DFT results

Mg$_{3}$PtGa$_{3}$Ge$_{2}$ (P$\bar{6}$2m, No. 189) was studied in DFT (PBEsol), where its formation energy from the elements equals -0.39 eV atom⁻¹.